{"compound": "4H-SiC", "system": "boron at the silicon position (B_Si), Si(h) site, total magnetization 1 μ_B (q = 0) and 0 μ_B (q = -1)", "method": "HISS", "remark": "such values missed their lab check", "emission FWHM at 0 K for electron capture in charge state 0 [eV]": 0.52}